Simulation summary

With DFT (r2SCAN), we obtain for Mg$_2$NiSi(11$\bar{2}$0) (#194) (10.2 Å film) a work function Φ of 4.10 eV.
With DFT (r2SCAN), we obtain for RuCo$_4$Ni$_2$(100) (#107) (5.0 Å film) (remark: doubtful: the cells may differ in a second way, such as a distortion that only some of them made, so their differences needn't come from the stated change) a work function Φ of 4.73 eV.
With HSE12s, we obtain for the (100) surface of SrNi2Si (Pmmn) (4.0 Å film) a work function Φ of 3.17 eV.
Calculations on CoNi$_2$(001) (#141) (5.2 Å film) with DFT-PBEsol yield a work function Φ of 4.96 eV.
Calculations on the (11-20) surface of Y2BiTe (R-3m) (6.6 Å film) with hybrid DFT (HSE06) yield a work function Φ of 3.33 eV.
Calculations on the (10-10) surface of CaVGe3 (P63/mmc) (5.3 Å film) with hybrid DFT (HSE06) yield a work function Φ of 4.01 eV.
Calculations on a (10-10) film of SrPt2CuSi2 (about 11 Å thick (on the ordered crystal's own axes), with Pd for the outermost Pt) with HSE12 (remark: doubtful) yield a work function Φ of 4.33 eV.
Calculations on the (010) surface of Ag2PdO2 (Immm) (9.0 Å film) with DFT (r2SCAN) yield a work function Φ of 4.91 eV.
Calculations on Fe$_2$Ni$_5$(100) (#12) (15.0 Å film) with DFT (r2SCAN) yield a work function Φ of 4.65 eV.
With DFT (r2SCAN), we obtain for the (010) surface of ZrPd2Si2 (Cmc21) (5.6 Å film) a work function Φ of 4.19 eV.
Calculations on Ba$_2$CuZn(10$\bar{1}$0) (#194) (7.7 Å film) with DFT-PBEsol (remark: doubtful: the k-mesh, or the interpolation on it, may be too coarse) yield a work function Φ of 2.66 eV.
With optB88-vdW, we obtain for TaNb$_2$W$_3$(110) (#123) (9.1 Å film) a work function Φ of 4.92 eV.
With DFT (r2SCAN), we obtain for RuCu$_5$(100) (#12) (7.7 Å film) a work function Φ of 4.72 eV.
Calculations on the (001) surface of FeCoNi (Pnma) (3.7 Å film) with hybrid DFT (HSE06) yield a work function Φ of 3.67 eV.
With DFT-PBEsol, we obtain for Zr$_2$AuAg(100) (#139) (8.5 Å film) a work function Φ of 3.80 eV.
With DFT-PBEsol, we obtain for Y$_4$ZnGa$_3$(010) (#44) (10.7 Å film) a work function Φ of 3.44 eV.